First-principles data

| formula | system | method | remark | highest stable charge [e] |
|---|---|---|---|---|
| β-silicon nitride | P_i defect | DD-RSH-CAM | a lower state may be missing; a further charge may be stable; the carriers may be the host's own; a charge may not be stable; this method missed its lab check | 3 |